crystal & system & theory & remark & result \\
\hline
amorphous InGaZnO4 of low density (5.24 g/cm³) & O atom (bonded to 2 In and 1 Ga; 3.83 Å from the defect) at interstitial H (charge +1; as a hydroxyl; nearest metals Zn at 2.4 Å, Zn at 2.4 Å, Zn at 2.7 Å, In at 2.8 Å and Ga at 2.9 Å) & r2SCAN & such values missed their lab check; a learned potential made the glass; includes a lasting rearrangement of the glass & NQCC C_Q for ¹⁷O 4.37 MHz; quadrupolar asymmetry parameter η$_{Q}$ 0.38 \\
non-crystalline In–Ga–Zn oxide with [In]:[Ga]:[Zn] = 4:1:1 & O atom (bonded to 3 In and 1 Zn; 3.67 Å from the defect) at an O vacancy with one H 4.2 Å away (charge -1; as H on metal; the missing O was bonded to 1 In and 2 Ga; the metals nearest to the vacant site are Zn at 1.7 Å, In at 1.8 Å, In at 2.3 Å, In at 2.4 Å and Ga at 3.5 Å) & LAK on r2SCAN geometries & such values missed their lab check; a learned potential made the glass; metals trap two of the electrons, and in HSE06 such forms are almost never as stable as charge +1 & NQCC C_Q for ¹⁷O 1.97 MHz \\
non-crystalline In–Ga–Zn oxide with [In]:[Ga]:[Zn] = 1:4:1 & O atom (bonded to 3 Ga; 2.80 Å from the defect) at an O vacancy holding two H (charge 0; as two H on metals; the missing O was bonded to 3 Ga and 1 Zn; nearest metals Ga at 1.7 Å, Ga at 2.0 Å, Ga at 2.4 Å, Zn at 2.7 Å and Ga at 3.5 Å) & HSE06 on r2SCAN geometries & such values missed their lab check; a learned potential made the glass & NQCC C_Q for ¹⁷O 3.30 MHz \\
amorphous ternary oxide containing indium and zinc in a mole ratio of 1 to 2 & O atom (bonded to 2 In and 2 Zn at 2.04 to 2.28 Å), defect-free, quenched sample 5 & r2SCAN & such values missed their lab check; a learned potential made the glass & NQCC C_Q for ¹⁷O -2.79 MHz; quadrupolar asymmetry parameter η$_{Q}$ 0.64 \\
amorphous ternary oxide containing indium and zinc in a mole ratio of 2 to 1 & O atom (bonded to 3 In and 2 Zn; to 3 In and 1 Zn without the defect; 3.93 Å from the defect) at an O vacancy (charge +2; the missing O was bonded to 2 In and 2 Zn; nearest metals Zn at 2.0 Å, In at 2.2 Å, Zn at 2.3 Å, In at 2.4 Å and In at 3.6 Å) & r2SCAN & such values missed their lab check; a learned potential made the glass; includes a lasting rearrangement of the glass & NQCC C_Q for ¹⁷O -1.68 MHz; quadrupolar asymmetry parameter η$_{Q}$ 0.86 \\
amorphous ternary oxide containing gallium and zinc in a mole ratio of 1 to 5 & O atom (bonded to 1 Ga and 2 Zn; 3.74 Å from the defect) at interstitial H (charge -1; as a hydroxyl; nearest metals Ga at 2.4 Å, Zn at 2.4 Å, Zn at 2.8 Å, Zn at 3.0 Å and Zn at 3.1 Å) & LAK on r2SCAN geometries & such values missed their lab check; a learned potential made the glass; metals trap two of the electrons, and in HSE06 such forms are almost never as stable as charge +1; includes a lasting rearrangement of the glass & NQCC C_Q for ¹⁷O 5.02 MHz \\
non-crystalline In–Ga–Zn oxide with [In]:[Ga]:[Zn] = 2:1:2 & O atom (bonded to 1 In, 1 Ga and 2 Zn; 3.70 Å from the defect) at an O vacancy with one H 2.9 Å away (charge -1; as H on metal; the missing O was bonded to 2 Ga and 1 Zn; the metals nearest to the vacant site are In at 2.1 Å, In at 2.1 Å, Zn at 2.2 Å, Zn at 3.3 Å and Ga at 3.4 Å) & LAK on r2SCAN geometries & such values missed their lab check; a learned potential made the glass; it may ionize in a larger cell; metals trap two of the electrons, and in HSE06 such forms are almost never as stable as charge +1; includes a lasting rearrangement of the glass & NQCC C_Q for ¹⁷O -2.03 MHz \\
non-crystalline In–Ga–Zn oxide with [In]:[Ga]:[Zn] = 2:3:1 & O atom (bonded to 2 Ga and 2 Zn at 1.91 to 2.13 Å), defect-free, quenched sample 8 & HSE06 on r2SCAN geometries & such values missed their lab check; a learned potential made the glass & NQCC C_Q for ¹⁷O 3.74 MHz \\
amorphous ternary oxide containing indium and gallium in a mole ratio of 1 to 2 & O atom (bonded to 1 In and 2 Ga at 1.82 to 2.14 Å), defect-free, quenched sample 6 & r2SCAN & such values missed their lab check; a learned potential made the glass & NQCC C_Q for ¹⁷O 4.28 MHz; quadrupolar asymmetry parameter η$_{Q}$ 0.47 \\
amorphous In-Ga-Zn oxide (In:Ga:Zn = 1:3:6) & O atom (bonded to 4 Zn; 2.85 Å from the defect) at interstitial H (charge -1; as H on metal; nearest metals Zn at 1.6 Å, Zn at 1.9 Å, Zn at 2.7 Å, Ga at 2.9 Å and Zn at 3.3 Å) & r2SCAN & such values missed their lab check; a learned potential made the glass; usually not the lowest form at this charge; includes a lasting rearrangement of the glass & NQCC C_Q for ¹⁷O 2.90 MHz; quadrupolar asymmetry parameter η$_{Q}$ 0.49 \\
amorphous ternary oxide containing gallium and zinc in a mole ratio of 5 to 1 & O atom (bonded to 3 Ga; 2.92 Å from the defect) at an O vacancy (charge +2; the missing O was bonded to 2 Ga and 2 Zn; nearest metals Ga at 2.2 Å, Ga at 2.4 Å, Zn at 2.5 Å, Zn at 2.8 Å and Ga at 3.4 Å) & HSE06 on r2SCAN geometries & such values missed their lab check; a learned potential made the glass & NQCC C_Q for ¹⁷O 5.25 MHz \\
amorphous ternary oxide containing gallium and zinc in a mole ratio of 2 to 1 & O atom (bonded to 2 Ga and 1 Zn; 3.78 Å from the defect) at interstitial H (charge -1; as a hydroxyl; nearest metals Ga at 2.5 Å, Zn at 2.5 Å, Ga at 2.5 Å, Ga at 2.7 Å and Ga at 2.8 Å) & HSE06 on r2SCAN geometries & such values missed their lab check; a learned potential made the glass; metals trap two of the electrons & NQCC C_Q for ¹⁷O 6.65 MHz \\
amorphous ternary oxide containing indium and gallium in a mole ratio of 1 to 5 & O atom (bonded to 2 In and 1 Ga; 3.02 Å from the defect) at an O vacancy holding one H (charge +1; as H on metal; the missing O was bonded to 3 Ga; nearest metals Ga at 1.7 Å, Ga at 2.1 Å, Ga at 2.2 Å, Ga at 3.4 Å and Ga at 3.6 Å) & LAK on r2SCAN geometries & such values missed their lab check; a learned potential made the glass; the structure isn't a minimum in HSE06; the sign means little, as η is near 1 & NQCC C_Q for ¹⁷O 4.37 MHz \\
amorphous In-Ga-Zn oxide (In:Ga:Zn = 1:1:4) & O atom (bonded to 4 Zn; 3.18 Å from the defect) at interstitial H (charge -1; as a hydroxyl; nearest metals Zn at 2.3 Å, Zn at 2.7 Å, Zn at 2.7 Å, Ga at 2.8 Å and In at 2.8 Å) & r2SCAN & such values missed their lab check; a learned potential made the glass; metals trap two of the electrons, and in HSE06 such forms are almost never as stable as charge +1; includes a lasting rearrangement of the glass & NQCC C_Q for ¹⁷O -2.54 MHz; quadrupolar asymmetry parameter η$_{Q}$ 0.42 \\
amorphous ternary oxide containing gallium and zinc in a mole ratio of 1 to 2 & O atom (bonded to 1 Ga and 3 Zn at 1.89 to 2.09 Å) (the 2nd highest in coupling of 3 such), defect-free, quenched sample 5 & r2SCAN & such values missed their lab check; a learned potential made the glass & NQCC C_Q for ¹⁷O 2.33 MHz; quadrupolar asymmetry parameter η$_{Q}$ 0.88 \\
amorphous-phase In$_{2}$O$_{3}$ & O atom (bonded to 3 In; 2.55 Å from the defect) at interstitial H (charge -1; as H on metal; nearest metals In at 1.9 Å, In at 2.0 Å, In at 2.9 Å, In at 3.3 Å and In at 3.4 Å) & LAK on r2SCAN geometries & such values missed their lab check; a learned potential made the glass; the structure isn't a minimum in HSE06; usually not the lowest form at this charge & NQCC C_Q for ¹⁷O 4.08 MHz \\
non-crystalline In–Ga–Zn oxide with [In]:[Ga]:[Zn] = 3:2:1 & O atom (bonded to 4 In at 2.12 to 2.31 Å), defect-free, quenched sample 7 & HSE06 on r2SCAN geometries & such values missed their lab check; a learned potential made the glass & NQCC C_Q for ¹⁷O -2.01 MHz \\
non-crystalline In–Ga–Zn oxide with [In]:[Ga]:[Zn] = 1:3:2 & O atom (neighbours Ga at 1.90 Å (which has 4 O), Zn at 2.10 Å (4 O), In at 2.22 Å (5 O), In at 2.26 Å (6 O); 2.76 Å from the defect) at an O vacancy (charge +2; the missing O was bonded to 2 In, 1 Ga and 1 Zn; nearest metals Zn at 2.2 Å, In at 2.3 Å, In at 2.3 Å, Ga at 2.9 Å and Ga at 3.2 Å) & LAK on r2SCAN geometries & such values missed their lab check; a learned potential made the glass & NQCC C_Q for ¹⁷O 3.59 MHz; quadrupolar asymmetry parameter η$_{Q}$ 0.48 \\
non-crystalline In–Ga–Zn oxide with [In]:[Ga]:[Zn] = 1:2:1 & O atom (bonded to 2 In, 1 Ga and 1 Zn at 1.99 to 2.23 Å), defect-free, quenched sample 5 & r2SCAN & such values missed their lab check; a learned potential made the glass & NQCC C_Q for ¹⁷O 4.97 MHz; quadrupolar asymmetry parameter η$_{Q}$ 0.48 \\
amorphous ternary oxide containing indium and zinc in a mole ratio of 5 to 1 & O atom (bonded to 4 In; 2.95 Å from the defect) at an O vacancy holding two H (charge 0; as two H on metals; the missing O was bonded to 3 In; nearest metals In at 1.8 Å, In at 2.2 Å, In at 2.3 Å, In at 3.1 Å and In at 3.3 Å) & r2SCAN & such values missed their lab check; a learned potential made the glass; includes a lasting rearrangement of the glass & NQCC C_Q for ¹⁷O 1.90 MHz; quadrupolar asymmetry parameter η$_{Q}$ 0.41 \\
amorphous ternary oxide containing gallium and zinc in a mole ratio of 1 to 1 & O atom (bonded to 2 Ga and 1 Zn at 1.87 to 1.96 Å), defect-free, quenched sample 7 & HSE06 on r2SCAN geometries & such values missed their lab check; a learned potential made the glass & NQCC C_Q for ¹⁷O 6.57 MHz \\
amorphous-phase Ga$_{2}$O$_{3}$ & O atom (bonded to 3 Ga; 3.11 Å from the defect) at an O vacancy holding one H (charge +1; as H on metal; the missing O was bonded to 3 Ga; nearest metals Ga at 1.9 Å, Ga at 2.2 Å, Ga at 2.6 Å, Ga at 2.7 Å and Ga at 2.9 Å) & LAK on r2SCAN geometries & such values missed their lab check; a learned potential made the glass & NQCC C_Q for ¹⁷O 4.78 MHz \\
amorphous In-Ga-Zn oxide (In:Ga:Zn = 2:1:3) & O atom (bonded to 2 In, 1 Ga and 1 Zn; 3.05 Å from the defect) at an O vacancy (charge +2; the missing O was bonded to 2 In and 2 Zn; nearest metals In at 2.3 Å, In at 2.6 Å, Zn at 2.7 Å, Zn at 3.0 Å and Zn at 3.1 Å) & r2SCAN & such values missed their lab check; a learned potential made the glass & NQCC C_Q for ¹⁷O -2.99 MHz; quadrupolar asymmetry parameter η$_{Q}$ 0.65 \\
amorphous In-Ga-Zn oxide (In:Ga:Zn = 5:1:6) & O atom (bonded to 2 In and 3 Zn; to 2 In and 4 Zn without the defect; 2.41 Å from the defect) at an O vacancy (charge +2; the missing O was bonded to 2 In and 2 Zn; nearest metals Zn at 2.1 Å, In at 2.2 Å, In at 2.3 Å, Zn at 2.4 Å and Zn at 3.2 Å) & r2SCAN & such values missed their lab check; a learned potential made the glass & NQCC C_Q for ¹⁷O -2.81 MHz; quadrupolar asymmetry parameter η$_{Q}$ 0.67 \\
amorphous In-Ga oxide (In:Ga = 2:1) & O atom (bonded to 2 In and 1 Ga; 3.73 Å from the defect) at interstitial H (charge -1; as a hydroxyl; nearest metals In at 2.6 Å, In at 2.8 Å, In at 2.8 Å, In at 2.8 Å and Ga at 2.8 Å) & r2SCAN & such values missed their lab check; a learned potential made the glass; metals trap two of the electrons, and in HSE06 such forms are almost never as stable as charge +1; includes a lasting rearrangement of the glass & NQCC C_Q for ¹⁷O 5.58 MHz; quadrupolar asymmetry parameter η$_{Q}$ 0.19 \\
amorphous ternary oxide containing indium and zinc in a mole ratio of 1 to 3 & O atom (bonded to 2 In and 2 Zn; 2.78 Å from the defect) at an O vacancy holding two H (charge 0; as two H on metals; the missing O was bonded to 1 In and 3 Zn; nearest metals In at 2.0 Å, Zn at 2.1 Å, Zn at 2.1 Å, Zn at 2.3 Å and In at 3.3 Å) & r2SCAN & such values missed their lab check; a learned potential made the glass & NQCC C_Q for ¹⁷O 2.09 MHz; quadrupolar asymmetry parameter η$_{Q}$ 0.73 \\
amorphous ternary oxide containing indium and zinc in a mole ratio of 1 to 5 & O atom (bonded to 4 Zn; 3.30 Å from the defect) at an O vacancy with one H 3.5 Å away (charge -1; as H on metal; the missing O was bonded to 1 In and 3 Zn; the metals nearest to the vacant site are In at 1.6 Å, Zn at 1.9 Å, Zn at 2.6 Å, Zn at 2.6 Å and Zn at 3.0 Å) & LAK on r2SCAN geometries & such values missed their lab check; a learned potential made the glass; metals trap two of the electrons, and in HSE06 such forms are almost never as stable as charge +1; includes a lasting rearrangement of the glass & NQCC C_Q for ¹⁷O 2.72 MHz \\